- a shorted capacitor of tetragonal (P4mm) BaTiO3 (001) between RuO2-ended SrRuO3(001) electrodes, 17 cation planes thick, ending in BaO, cubic perovskite SrRuO3 strained to fit the film, abrupt single-domain model, with Sr in place of all the outermost cations at its top interface, polarized away from the top interface, at the interface that the polarization points toward: r2SCAN+rVV10 (remark: not checked against measurements) out-of-plane separation Δz between the film's outermost cations and the electrode's terminating plane 1.98 Å, buckling of the first electrode layer 0.04 Å, Bader charge summed over the near half of the electrode, per interface area -1.79 e/nm², mean Bader charge on the outermost oxygen atoms of the film -1.19 e, Δz_max of the film's O beyond its outermost cations -0.10 Å
- hydrogenated amorphous carbon (a-C:H) with 36% H (modelled as C96H54), one Xe atom: transition-state theory on r2SCAN+rVV10 (remark: not checked against measurements; the glass is a bond-switching model; uncertain by an order of magnitude or more; a real film may be far more permeable; in some cells the gas is partly an ion, which semilocal DFT favours) log10 permeability in mol/(m s Pa) at 25 °C (dilute-gas limit, median of 5 cells) -86.0, log10 permeability in mol/(m s Pa) at 200 °C (dilute-gas limit, median of 5 cells) -59.5, log10 permeability in mol/(m s Pa) at 400 °C (dilute-gas limit, median of 5 cells) -46.1